DFT results

Compound, Symmetry, System, Theory, Remark, Result
tetragonal germanium(IV) sulfide, I-42d, -, evGW@r2SCAN, -, calculated E_g^dir 4.801 eV
monoclinic K2Na2SnO4 (potassium sodium tin oxide), C2/m, -, PBEsol, -, Voigt–Reuss–Hill shear modulus 29.70 GPa; Young's modulus (Voigt–Reuss–Hill average) 74.31 GPa; Poisson's ratio (Voigt–Reuss–Hill average) 0.251; polycrystalline longitudinal sound velocity 5.006 km s⁻¹; aggregate shear-wave velocity V_S 2.888 km s⁻¹
tetragonal ordered CdS0.25Se0.5Te0.25, P-4m2, at 4 GPa, Stillinger-Weber (force field), -, V/N 26.5 Å^3/atom
orthorhombic In4As3Bi, Amm2, -, GFN1-xTB (tight binding), without LO-TO splitting, highest phonon wavenumber at q = 0 (without LO–TO splitting) 207 cm-1
orthorhombic intermetallic Ta2AlW6Ti3, Imm2, -, HSE06, -, density of electronic states g(E) within roughly 0.4 eV on either side of the Fermi level 0.689 states/eV per atom; excess enthalpy over a mechanical mixture of Imm2 TaW2Ti and Imm2 AlW2Ti 28.61 meV atom⁻¹
rhombohedral Cd6S5Se, R3m, -, PBEsol, -, min. optical phonon freq. at Γ (imag. as negative) 23.77 cm-1
tetragonal ordered ZrCuSiAs0.5P0.5, P4mm, -, AM05, -, density of electronic states g(E) within roughly 0.2 eV on either side of the Fermi level 0.175 states/eV per atom
orthorhombic CdHg2Se2Te, Imm2, -, r²SCAN, -, V/N 31.3 Å^3/atom
hexagonal intermetallic LaScIn4, P6/mmm, -, PBEsol, -, min. optical phonon freq. at Γ (imag. as negative) 26.39 cm-1; ab-plane electron-phonon resistivity at 300 K 50.10 micro-ohm cm; c-axis ρ_e-ph at 300 K 66.46 micro-ohm cm; λ 0.439; mean free path of electrons at 300 K 5.112 nm
PdMn7, Fm-3m, -, MS-PBEl, -, density of electronic states g(E) within roughly 0.2 eV on either side of the Fermi level 0.913 states/eV per atom; spin polarisation of the electronic states near the Fermi level -60.62 %; highest spin moment of any atom 3.779 Bohr magnetons
Ca4Bi2O, I4/mmm, -, LDA, -, V/N 24.8 Å^3/atom
orthorhombic Mg2AsN3, Cmc21, -, GW (G0W0@r2SCAN), -, calculated E_g^dir 4.709 eV
monoclinic MgRuO4F, C2/m, -, r²SCAN, -, ΔH_f -1.64 eV/atom
monoclinic Ga4SiO8, C2/m, +4.5% biaxial strain in the (001) plane, r2SCAN+D4, -, mean electronic dielectric constant ε_∞ 3.600; isotropically averaged refractive index n(λ → ∞) 1.897
cubic boron monophosphide, -, +1% uniaxial strain along [110], r²SCAN, -, E(ε) − E(0) 1.427 meV atom⁻¹; longitudinal stress in uniaxial tension (+) or compression (−) 3.886 GPa
GaO, Imm2, -0.5% uniaxial strain along [010], PBEsol, -, min. optical phonon freq. at Γ (imag. as negative) 142.5 cm-1; mean electronic dielectric constant ε_∞ 4.565; isotropically averaged refractive index n(λ → ∞) 2.136